Computed values

ωB97M-V//ωB97X-D3(BJ) predicts that the gas-phase reaction Ru(chd)(CO)2 + B(OH)(OSiH3)2 → RuH(OB(OSiH3)2)(chd)(CO)2 (second reactant: a molecular model of boron's hydroxyl; surface modeled: silica; chd: 1,3-cyclohexadiene) (remark: not checked against measurements; a species has a lower, rearranged form; the path may end in a higher isomer of the product) has a ΔH of reaction at 298 K of -37.7 kJ/mol, a Gibbs free energy of reaction at 100 °C and 1 bar of 38.8 kJ/mol, a Gibbs free energy of reaction at 200 °C and 1 bar of 59.9 kJ/mol, a Gibbs free energy of reaction at 300 °C and 1 bar of 81.0 kJ/mol and a Gibbs free energy of reaction at 400 °C and 1 bar of 102.0 kJ/mol. ωB97M-V//PBE0-D3(BJ) predicts that the gas-phase reaction Al(CH3CH(CH2)CH3)2(Me-amd) → Al(CH3NC(CH2)NCH3)(CH3CH(CH2)CH3) + CH3CH(CH3)CH3 (Me-amd: N,N'-dimethylacetamidinate) (remark: not checked against measurements) has a molar reaction enthalpy at 298 K of 132.0 kJ/mol. ωB97M-V//ωB97X-D3(BJ) gives InF3 + N2H4 → In(NH2NH)F2 + HF (gas-phase protonolysis) a ΔH of reaction at 298 K of 30.4 kJ/mol, a Gibbs free energy of reaction at 100 °C and 1 bar of 30.2 kJ/mol, a Gibbs free energy of reaction at 200 °C and 1 bar of 30.2 kJ/mol, a Gibbs free energy of reaction at 300 °C and 1 bar of 30.1 kJ/mol and a Gibbs free energy of reaction at 400 °C and 1 bar of 29.8 kJ/mol. CCSD(T)//PBE0-D3(BJ) predicts that the gas-phase reaction GaCl2(NiPr2) → GaHCl2 + iPrN=CMe2 (remark: not checked against measurements) has an enthalpy change of the reaction at 298 K of 112.5 kJ/mol. r2SCAN+rVV10//PBE0-D3(BJ) predicts that the gas-phase reaction CH3CHNC(CH3)NC(CH2)CH3 → CH3C(CH2)NCCH3 + CH3CHN (remark: not checked against measurements) has a molar reaction enthalpy at 298 K of 306.1 kJ/mol. CCSD(T)//PBE0-D3(BJ) gives the gas-phase reaction SiMe3(NEt2) + H2O → SiMe3(OH) + HNEt2 (remark: not checked against measurements) an enthalpy change of the reaction at 298 K of -47.0 kJ/mol. rev-vdW-DF2//PBE0-D3(BJ) predicts that the gas-phase reaction cyclo[CH(SiI3)CHCHCHCH] → cyclo[CHCHCHCHCHI] + SiI2 (remark: not checked against measurements) has a molar reaction enthalpy at 298 K of 244.0 kJ/mol. PBE0-D3(BJ)//ωB97X-D3(BJ) gives the exchange reaction SiCl4(g) + SiH2I2(g) → SiCl3I(g) + SiH2ClI(g) (remark: not checked against measurements) a ΔH of reaction at 298 K of 6.5 kJ/mol. CCSD(T)//PBE0-D3(BJ) gives the gas-phase reaction IrH(PF3)4 → IrH(PF3)3 + PF3 (remark: not checked against measurements) a molar reaction enthalpy at 298 K of 161.0 kJ/mol. PBE0-D3(BJ)//ωB97X-D3(BJ) predicts that the gas-phase reaction SiCl3(CH2CH2CH3) + SiF(OH)(OSiH3)2 → SiCl2(CH2CH2CH3)(OSiF(OSiH3)2) + HCl (second reactant: a molecular model of a silanol beside a fluoride; surface modeled: silica) (remark: not checked against measurements) has a ΔH of reaction at 298 K of -37.3 kJ/mol. r2SCAN-D4//ωB97X-D3(BJ) predicts that the gas-phase oxidative addition Ir(acac)(CO) + N2H4 → Ir(acac)(NH2)2(CO) (acac: acetylacetonate) (remark: the same calculation in ωB97M-V missed its lab check on transition metals' reaction enthalpies) has a ΔH of reaction at 298 K of -242.1 kJ/mol. PBE0-D3(BJ) predicts that the gas-phase reaction MoF5 → MoF4 + F has a molar reaction enthalpy at 298 K of 383.2 kJ/mol and a ΔS at 298 K and 1 bar of 138 J/(mol K). r2SCAN-D4//PBE0-D3(BJ) predicts that the gas-phase reaction SnH3(NHtBu) → SnH3(NH2) + Me2C=CH2 (remark: not checked against measurements) has an enthalpy change of the reaction at 298 K of 60.8 kJ/mol. r2SCAN-D4//PBE0-D3(BJ) gives the gas-phase reaction P(OtBu)3 + H2O → P(OH)(OtBu)2 + tBuOH (remark: not checked against measurements) an enthalpy change of the reaction at 298 K of -2.7 kJ/mol. RPBE//PBE0-D3(BJ) gives the gas-phase reaction RuOF3 → RuOF2 + F (remark: not checked against measurements; a ground state's spin is unsure) a molar reaction enthalpy at 298 K of 314.7 kJ/mol. r2SCAN+rVV10//PBE0-D3(BJ) gives the gas-phase reaction MoCl5 → MoCl4 + Cl a molar reaction enthalpy at 298 K of 208.2 kJ/mol. RPBE//PBE0-D3(BJ) predicts that the gas-phase reaction Cu(hfac)2 → Cu(CF3C(O)CHCO)(hfac) + CF3 (hfac: hexafluoroacetylacetonate) (remark: not checked against measurements) has a molar reaction enthalpy at 298 K of 223.4 kJ/mol. RPBE//PBE0-D3(BJ) predicts that the gas-phase reaction Ir(cod)Cp → IrCp + cod (cod: 1,5-cyclooctadiene) (remark: not checked against measurements) has a molar reaction enthalpy at 298 K of 407.5 kJ/mol. r2SCAN-D4//PBE0-D3(BJ) predicts that the gas-phase reaction SiF2I2 → SiF2 + I2 (remark: not checked against measurements) has a molar reaction enthalpy at 298 K of 300.2 kJ/mol. PBE0-D3(BJ) gives the gas-phase reaction Al(C2H5)2(dmap) → Al(CH3N(CH3)CHCH(CH3)O)(C2H5) + C2H6 (dmap: 1-dimethylamino-2-propoxide) (remark: not checked against measurements) a molar reaction enthalpy at 298 K of 156.8 kJ/mol and a ΔS at 298 K and 1 bar of 158 J/(mol K). CCSD(T)//PBE0-D3(BJ) gives the gas-phase reaction IrF5 + NH3 → IrF4(NH2) + HF (remark: not checked against measurements; a ground state's spin is unsure) an enthalpy change of the reaction at 298 K of -158.1 kJ/mol. ωB97M-V//ωB97X-D3(BJ) predicts that MoO2F2 + N2H4 → MoO2(NH2NH)F + HF (gas-phase protonolysis) (remark: this method missed its lab check on transition metals' reaction enthalpies) has a ΔH of reaction at 298 K of 17.8 kJ/mol, a Gibbs free energy of reaction at 100 °C and 1 bar of 24.3 kJ/mol, a Gibbs free energy of reaction at 200 °C and 1 bar of 25.7 kJ/mol, a Gibbs free energy of reaction at 300 °C and 1 bar of 26.9 kJ/mol and a Gibbs free energy of reaction at 400 °C and 1 bar of 27.9 kJ/mol. ωB97M(2)//PBE0-D3(BJ) predicts that the gas-phase reaction PMe3 + NH3 → PMe2(NH2) + CH4 (remark: not checked against measurements) has an enthalpy change of the reaction at 298 K of -21.8 kJ/mol. r2SCAN-D4//ωB97X-D3(BJ) predicts that the exchange reaction MoBr4(g) + SiH2Cl2(g) → MoBr3Cl(g) + SiH2BrCl(g) (remark: not checked against measurements) has a ΔH of reaction at 298 K of 11.9 kJ/mol.